DFT results

At the r2SCAN meta-GGA level, hexagonal MoN₂ (P-6m2) (5 GPa) shows a lowest Γ-point phonon frequency excluding acoustic modes (imaginary reported as negative) of 583.2 cm-1, an orientation-averaged phonon thermal conductivity at 300 K of 171.1 W/mK, a phonon thermal conductivity perpendicular to the c-axis at 300 K of 158.0 W/mK, a κ_L along the c axis at 300 K of 197.4 W/mK and a κ_l,avg (300 K, no isotope scattering) of 240.2 W/mK.

According to r2SCAN meta-GGA, tetragonal MnCuYGe₂ (I-4m2) ([110] axis strained uniaxially by +0.75%) has an average volume per atom of 17 Å³/atom.

According to CHGNet 0.3.0 (machine-learned potential), cubic MoNaCs₂F₆ (Fm-3m) (remark: without LO-TO splitting) has a top zone-centre optical mode of 466 cm-1.

At the DD-r2SCANH+SOC level, rhombohedral SnZn₂GeO₆ (R3) shows a calculated energy band gap of 4.9 eV.

According to PET-OMAD-S (machine-learned potential), PbGe3Si6 (Imm2) has a heat of formation of 0.1 eV atom⁻¹.

At the DFT-LDA level, tetragonal Sr₂P (I4₁/amd) shows a calculated energy band gap of 0.0 eV.

At the vdW-DF2 level, monoclinic Sc₄Se₅S (Pm) (remark: doubtful) shows a conduction-band effective mass of 1.01 m0.

According to HISS, tetragonal AlGa₆As₇ (I-4m2) has a calculated minimum vertical band gap of 1.886 eV.